DFT results

compound & symmetry & system & theory & closest F-Mo contact [Å] & displacement of F from the ideal lattice site [Å] \\
\hline
cubic molybdenum & No. 229 & Al-F complex (substitutional Al and off-center substitutional F on two Mo sites), 108-site supercell, pair separation 1.99 Å, lattice-site separation 2.73 Å, 1 common host neighbor, F coordinated by 3 Mo & r2SCAN & 2.22 & 1.12 \\